formula; symmetry; lab value; theory; formation energy [eV/atom]
ordered Ga₀.₅Al₀.₅N; P3m1; -; HSE06+D3; -1.1
Ge1 N26 Y27; Fm-3m; -; r²SCANh; -1.9
Nb3 Ni1 S6; P6₃22; -; DFT (r2SCAN); -1.2
nickel monophosphide (NiP); Pbca; -; DFT (r2SCAN); -0.5
Pt1 U1 Zn1; Pnma; -; DFT (r2SCAN); -0.7
Au5 Sn1; R32; formation enthalpy -34.8 kJ/mol (ζ′, hcp); r²SCAN+rVV10; 0.0
Cu2 Ni15 Sc2; R-3m; -; DFT (r2SCAN); -0.1
Al3 Fe2; I4/mmm; -; DFT (r2SCAN); -0.2
ordered Al₂CSe₀.₅S₀.₅; I-4; -; r²SCANh; -0.7
Ge5 Ni3 Pr2; Ibam; -; DFT (r2SCAN); -0.7
indium(I) tetrafluoroborate (InBF₄); Pnma; -; r²SCAN+rVV10; -2.7
Ce1 In1 Sb2; C222₁; -; r²SCAN+rVV10; -0.8